Computed values

DFT-r2SCAN run on O vacancy near the amorphous La2O3/amorphous SiO2 interface, 6.1 Å from interface 1 in a-La2O3, coordinated by 4 La (remark: one site in one model; a metastable level in HSE06; the glass itself may hold the carrier; includes a wider rearrangement of the stack; not converged with the cell's size; the same calculation in HSE06 missed its lab check) finished: trap energy E_T − E_V for the +1/-1 transition, with respect to the a-La2O3 valence band = 3.20 eV